DFT results

GFN1-xTB (tight binding) predicts that ordered Hf0.25Ti0.25Zr0.5S2 (C222, no. 21) ((100) biaxial strain, ε = +3%) (remark: doubtful) has an orientationally averaged effective hole mass (harmonic average) of 0.777 m0.
LDA gives Ga2AlSb3 (P3m1, no. 156) (remark: doubtful: the gap is so narrow that the bands may be inverted) an orientationally averaged effective hole mass (harmonic average) of 0.079 m0.
GFN1-xTB (tight binding) gives ordered Sn0.125Si0.875C (R3m, no. 160) (uniaxial [11-20] strain of +2%) an orientationally averaged effective hole mass (harmonic average) of 1.539 m0.
PBE gives ordered HfGe0.5Si0.5O4 (C2/m, no. 12) an orientationally averaged effective hole mass (harmonic average) of 1.780 m0.
PBE predicts that B4P2AsSb (R3m) has an orientationally averaged effective hole mass (harmonic average) of 0.299 m0, a G_VRH of 121.3 GPa, a Young's modulus (Voigt–Reuss–Hill average) of 278.8 GPa, a second-order elastic constant C11 of 302.3 GPa and a second-order elastic constant C12 of 50.85 GPa.
PBE predicts that ordered Hf0.25Ti0.75O2 (P2/m, no. 10) has an orientationally averaged effective hole mass (harmonic average) of 2.342 m0.
PBEsol gives kyanite (Al2SiO5) (P-1, no. 2) (uniaxial [001] strain of -1.5%) an orientationally averaged effective hole mass (harmonic average) of 2.450 m0, an E_strained − E_unstrained of 2.091 meV per atom and a longitudinal stress in uniaxial tension (+) or compression (−) of -4.546 GPa.
PBE+D3(BJ) gives NaLiS2 (P3m1) (+1.5% biaxial strain in the (0001) plane) an orientationally averaged effective hole mass (harmonic average) of 1.297 m0.
PBEsol predicts that ordered Sn0.5Ge0.5S0.5Se0.5 (Pm, no. 6) has an orientationally averaged effective hole mass (harmonic average) of 0.497 m0.
PBEsol gives In2ScAlO6 (I4/m, no. 87) (under 4 GPa pressure) (remark: doubtful) an orientationally averaged effective hole mass (harmonic average) of 1.004 m0.
GFN1-xTB (tight binding) predicts that ordered MoS1.25Se0.75 (P3m1, no. 156) (remark: doubtful: it relaxed to a cell whose proportions differ from the given one's by over 8%) has an orientationally averaged effective hole mass (harmonic average) of 1.598 m0.
PBEsol predicts that fluorite CdF2 (Fm-3m) (-1.5% uniaxial strain along [110]) (remark: doubtful) has an orientationally averaged effective hole mass (harmonic average) of 2.744 m0.
GFN1-xTB (tight binding) gives ordered Sn0.2Si0.8C (I-4m2, no. 119) ((100) biaxial strain, ε = +1.5%) an orientationally averaged effective hole mass (harmonic average) of 0.807 m0, an E_strained − E_unstrained of 7.005 meV per atom and an average in-plane normal stress (+ tensile, − compressive) of 6.314 GPa.
LDA predicts that ZnAl2O4 spinel (Fd-3m) (+2.4% biaxial strain in the (001) plane) (remark: doubtful) has an orientationally averaged effective hole mass (harmonic average) of 1.299 m0.
PBE+D3(BJ) predicts that PAsO4 (Pnma, no. 62) ((001) biaxial strain, ε = -0.8%) has an orientationally averaged effective hole mass (harmonic average) of 2.803 m0, an E_strained − E_unstrained of 0.497 meV per atom and an average in-plane normal stress (+ tensile, − compressive) of -0.746 GPa.
GFN1-xTB (tight binding) predicts that beta-trisilicon tetranitride (P63/m, no. 176) ((0001) biaxial strain, ε = -0.5%) has an orientationally averaged effective hole mass (harmonic average) of 1.656 m0, an E_strained − E_unstrained of 0.720 meV per atom and an average in-plane normal stress (+ tensile, − compressive) of -2.056 GPa.
SCAN gives wurtzite SiGe (P63mc) an orientationally averaged effective hole mass (harmonic average) of 0.190 m0.
LDA predicts that Ga5AlN6 (Cm, no. 8) (under uniaxial strain of -3.6% in the [010] direction, other dimensions fixed) has an orientationally averaged effective hole mass (harmonic average) of 0.497 m0.
PBE+rVV10L predicts that ordered GaTe0.25Se0.75 (P3m1, no. 156) (uniaxial [11-20] strain of +1.2%) has an orientationally averaged effective hole mass (harmonic average) of 0.122 m0.
PBE+D3 gives Mg2CdZn3O6 (P3m1, no. 156) an orientationally averaged effective hole mass (harmonic average) of 1.168 m0.
PBE gives Pb2SnHfO6 (P4/mmm, no. 123) (remark: doubtful) an orientationally averaged effective hole mass (harmonic average) of 1.562 m0.
PBEsol gives Sr2TiPbO6 (I4/m, no. 87) (remark: doubtful) an orientationally averaged effective hole mass (harmonic average) of 2.513 m0.
PBE predicts that Ag2ZnSiSe4 (I-4, no. 82) (under uniaxial strain of +2% in the [100] direction, other dimensions fixed) (remark: doubtful) has an orientationally averaged effective hole mass (harmonic average) of 0.891 m0.
r2SCAN+rVV10 predicts that TiGe3O8 (C2/m) (+2% biaxial strain in the (010) plane, other dimensions held) has an orientationally averaged effective hole mass (harmonic average) of 1.535 m0.